Simulation summary

crystal & case & functional & remark & E_des(etch product) [eV] \\
\hline
bare CuO(111) & reaction CuCl2(PMe3)2* + 2 H* (on O) → Cu vacancy holding 2 H + CuCl2(PMe3)2(g) at a top Cu atom (originally bonded to 3 O), 1.39 nm² cell & RPBE//r2SCAN+rVV10 & not checked against measurements; a state is an ion pair, not a neutral adsorbed molecule; a state may be metastable; an electron also moves, which the equation doesn't show; another spin state is close in energy; its electronic state is in doubt; r2SCAN+rVV10 distorts this crystal's cell & 0.65 \\
F-covered monoclinic ZrO2(-111), 18.0 F atoms/nm² & reaction Zr(CO)* + 4 F* → Zr vacancy + ZrF4(CO)(g) at a top Zr atom (originally bonded to 6 F; already out on the surface, 6.4 Å from its lattice site), restructured surface, 1.33 nm² supercell & RPBE//r2SCAN+rVV10 & not checked against measurements; a state may be metastable; the surface has many rebuilt forms, and lower ones may exist; the surface is metastable, as it has a lower form & 0.46 \\
YF3(010) facet & reaction YI3* → Y vacancy + YI3(g) at a top Y atom (originally bonded to 8 F), surface area of 1.66 nm² per cell & r2SCAN+rVV10 & not checked against measurements & 6.21 \\
LaCl3(10-10) facet & reaction La(NH2)* + 2 Cl* → La vacancy + LaCl2(NH2)(g) at a top La atom (originally bonded to 8 Cl), surface area of 1.96 nm² per cell & HSE06-D3(BJ)//r2SCAN+rVV10 & not checked against measurements & 5.19 \\
bare amorphous Al2O3 & reaction AlCl3(TMEDA)* + 3 H* (on O) → Al vacancy holding 3 H + AlCl3(TMEDA)(g) (TMEDA = tetramethylethylenediamine) at a top Al atom (originally bonded to 3 O), 1.11 nm² cell & ωB97M-V//r2SCAN+rVV10 & not checked against measurements; a state may be metastable; crowded by its periodic images; one patch of a glass that a learned potential made & 2.53 \\
α-AlF3(01-12) + 1 AlF3 & reaction Al(CH3CN)* + 3 F* → AlF3(CH3CN)(g) at the added Al atom (originally bonded to 5 F), surface area of 1.92 nm² per cell & RPBE//r2SCAN+rVV10 & not checked against measurements; a state may be metastable & 1.10 \\
δ-ZnCl2(100) surface & reaction ZnI* + Cl* → Zn vacancy + ZnClI(g) at a top Zn atom (originally bonded to 4 Cl), surface area of 1.82 nm² per cell & ωB97M-V//r2SCAN+rVV10 & not checked against measurements & 2.51 \\
β-ZrF4(100) plus one ZrF4 formula unit & reaction Zr(dmae)3* + F* → ZrF(dmae)3(g) (dmae = 2-dimethylaminoethoxide) at the added Zr atom (originally bonded to 6 F), surface area of 1.54 nm² per cell & r2SCAN+rVV10 & not checked against measurements & 4.05 \\
CdF2(111) & reaction Cd(HCOO)* + F* → Cd vacancy + CdF(HCOO)(g) at a top Cd atom (originally bonded to 7 F), 1.50 nm² cell & HSE06-D3(BJ)//r2SCAN+rVV10 & not checked against measurements; a state may be metastable & 4.18 \\
ScF3(100) at its fivefold site & reaction Sc(OH)3* → Sc vacancy + Sc(OH)3(g) at a top Sc atom (originally bonded to 5 F), 1.62 nm² cell & r2SCAN+rVV10 & not checked against measurements; includes a rearrangement of the surface; the vacancy's form may be peculiar to r2SCAN+rVV10 & 5.76 \\
SnF4(001) facet & reaction SnBr* + 3 F* → Sn vacancy + SnF3Br(g) at a top Sn atom (originally bonded to 6 F), surface area of 1.65 nm² per cell & ωB97M-V//r2SCAN+rVV10 & not checked against measurements & 4.22 \\
NiF2(110) & reaction Ni(NH3)2* + 2 F* → Ni vacancy + NiF2(NH3)2(g) at a top Ni atom (originally bonded to 5 F), 1.20 nm² cell & ωB97M-V//r2SCAN+rVV10 & not checked against measurements; a structure isn't fully relaxed; another spin state is close in energy & 5.23 \\
ZnF2(101) facet & reaction ZnCl2* → Zn vacancy + ZnCl2(g) at a top Zn atom (originally bonded to 5 F), surface area of 1.32 nm² per cell & ωB97M-V//r2SCAN+rVV10 & not checked against measurements; a state may be metastable & 2.93 \\
InF3(01-12) facet & reaction In(dmae)* + 2 F* → In vacancy + InF2(dmae)(g) (dmae = 2-dimethylaminoethoxide) at a top In atom (originally bonded to 6 F), surface area of 1.17 nm² per cell & ωB97M-V//r2SCAN+rVV10 & not checked against measurements & 4.81 \\
fluorinated MgO(111), with 13.1 F per nm² & reaction Mg(CH3)2* → Mg vacancy + Mg(CH3)2(g) at a top Mg atom (originally bonded to 3 O and 3 F), 1.22 nm² cell & rev-vdW-DF2//r2SCAN+rVV10 & not checked against measurements & 4.11 \\
fluorinated anatase TiO2(101), with 10.3 F per nm² & reaction Ti(NH3)2* + 4 F* → Ti vacancy + TiF4(NH3)2(g) at a top Ti atom (originally bonded to 4 O and 2 F), 1.16 nm² cell & RPBE//r2SCAN+rVV10 & not checked against measurements; a state may be metastable & 0.83 \\